Simulation summary

Compound & Case & Theory & Remark & Result \\
\hline
free-standing HfO2 slab (parent phase: polar orthorhombic Pca21, orientation: (111), cation layers: 5) & polar c axis, coverage of 1 NH3 per 45 Å² on each face & one-shot HSE06 on r2SCAN+rVV10 orbitals and geometries & this method missed its lab check; sensitive to the arrangement of H; the k-mesh can miss a band edge & ionisation potential from the bulk valence band maximum at the positively polarised face 5.84 eV; ionisation energy from the bulk band edge (polarisation's negative face) 7.81 eV \\
slab model of the tetragonal ZrO2 (001) surface (P42/nmc, free-standing, 2 cation layers) & indices based on a 3.6 × 3.6 × 5.2 Å unit cell, bare surfaces & HSE06 on r2SCAN+rVV10 geometries & not checked against measurements; the k-mesh can miss a band edge & mean IE of the two faces 8.35 eV; EA (average of both surfaces) 3.08 eV; computed band gap (counting any surface states) 5.27 eV \\
a free-standing (101) film of 12 cation layers cut from polar orthorhombic (Pca21) Hf0.5Zr0.5O2 & polar axis c, Hf and Zr in alternate planes, 1×2 cell, with 1 × (O²⁻ added on the positive face and O²⁻ taken off on the negative face) per 74 Å² cell & one-shot HSE06 on r2SCAN+rVV10 orbitals and geometries & this method missed its lab check; the k-mesh can miss a band edge & ionisation potential from the bulk valence band maximum at the positively polarised face 7.94 eV; ionisation energy from the bulk band edge (polarisation's negative face) 6.99 eV \\